Calculated properties

## Zr2Ti3VC6 (P4/mmm), Hf substituting for Zr, 1 in 8
vdW-DF2 results
remark: doubtful: it includes the strain energy of another functional's geometry
substitution energy: -0.23 eV

## PdAuSn4 (P4/mmm), Sb substituting for Sn, 1 in 16
SOGGA11 results
remark: doubtful: it includes the strain energy of another functional's geometry
substitution energy: 0.44 eV